Simulation summary

Q: What does r2SCAN+rVV10//rev-vdW-DF2 give for the reaction HF* → F* + H* on Ru(0001) (remark: the same calculation in rev-vdW-DF2 missed its lab check)?
A: The activation barrier from the adsorbed reactant is 0.36 eV and the energy of the transition state relative to the gas-phase reactant is 0.03 eV.

Q: What does DFT-r2SCAN give for an O atom (bonded to 1 In and 2 Zn; 2.97 Å from the defect) at interstitial H (charge -1; as H on metal; nearest metals Zn at 1.6 Å, In at 2.0 Å, Ga at 2.9 Å, Ga at 3.1 Å and In at 3.3 Å) in amorphous InGaZnO4 of low density (5.24 g/cm³) (remark: not checked against measurements; a learned potential made the glass; usually not the lowest form at this charge; without the cell's charged background, about 0.2 eV higher per unit of positive charge; with the core hole its sign may differ)?
A: The initial-state O 1s binding-energy shift (relative to its element's mean in the defect-free film) is -0.34 eV and the initial-state O 1s binding-energy shift (relative to the same atom without the defect) is 0.02 eV.

Q: What does HSE06 on r2SCAN geometries give for an In atom (bonded to 6 O; 2.86 Å from the defect) at interstitial H (charge -1; as a hydroxyl; nearest metals Ga at 2.4 Å, In at 2.6 Å, In at 2.6 Å, In at 2.6 Å and In at 2.9 Å) in non-crystalline In–Ga–Zn oxide with [In]:[Ga]:[Zn] = 2:2:1 (remark: such values missed their lab check, which had only other elements; a learned potential made the glass; it may ionize in a larger cell; metals trap two of the electrons, and in HSE06 such forms are almost never as stable as charge +1; the sign means little, as η is near 1)?
A: The quadrupole coupling C_Q of ¹¹⁵In is -136 MHz.

Q: What does DFT-HSE06 give for the complex formed by a Ge-on-Ga substitution and interstitial O in β-Ga2O3 (lowest-energy structure taken separately for each charge) (remark: it may have changed its form; not checked against measurements)?
A: The change in formation energy at -2% biaxial strain in the (001) plane (charge -1, Fermi level at the valence band top) is 146 meV.

Task: estimate the HSE06 on r2SCAN geometries result for an O atom (bonded to 4 In; 3.49 Å from the defect) at an O vacancy holding one H (charge -1; as H on metal; the missing O was bonded to 3 In and 1 Ga; nearest metals Ga at 1.4 Å, In at 2.0 Å, In at 2.5 Å, In at 3.6 Å and Ga at 3.9 Å) in non-crystalline In–Ga–Zn oxide with [In]:[Ga]:[Zn] = 3:1:1 (remark: such values missed their lab check; a learned potential made the glass; metals trap two of the electrons, and in HSE06 such forms are almost never as stable as charge +1).
Answer: quadrupole coupling C_Q of ¹⁷O -3.24 MHz

Q: What does scalar-relativistic PBE0 give for an isolated Cr⁰–Ni⁰ atom pair (zero of energy at infinitely separated atoms, lowest electronic state obtained) (remark: not checked against measurements)?
A: The interaction energy (0.6 Å apart) is 570.5 eV, the interaction energy (0.7 Å apart) is 312.3 eV, the interaction energy (0.8 Å apart) is 181.1 eV, the interaction energy (0.9 Å apart) is 108.0 eV, the interaction energy (1 Å apart) is 64.19 eV and the interaction energy (1.1 Å apart) is 38.21 eV.

Task: estimate the one-shot HSE06 on r2SCAN+rVV10 orbitals and geometries result for a free-standing (111) film of 5 cation layers cut from cubic P-43m ZrO2 (with 2 × (O replaced by NH) on each face per 45 Å² cell) (remark: not checked against measurements; the film left that phase as it relaxed, and what it became depends on the search; sensitive to the arrangement of H; the k-mesh can miss a band edge).
Answer: ionisation energy (mean of both faces) 6.09 eV, electron affinity (mean of both faces) 1.56 eV and calculated band gap (counting any surface states) 4.53 eV

Q: What does DD-r2SCAN give for the complex formed by a Ge-on-La substitution and an O vacancy in hexagonal La2O3 (lowest-energy structure taken separately for each charge) (remark: not checked against measurements)?
A: The relaxation volume (charge +1, Fermi level at the valence band top) is 0.1 Å³, the relaxation volume (charge +1, Fermi level at the conduction band bottom) is 0.6 Å³, the slope of the formation energy with tensile biaxial strain in the (001) plane (charge +1, Fermi level at the valence band top) is 220 meV/%, the slope of the formation energy with tensile strain under uniaxial stress along [100] (charge +1, Fermi level at the valence band top, minimum over orientations) is 36 meV/% and the slope of the formation energy with tensile strain under uniaxial stress along [100] (charge +1, Fermi level at the valence band top, maximum over orientations) is 55 meV/%.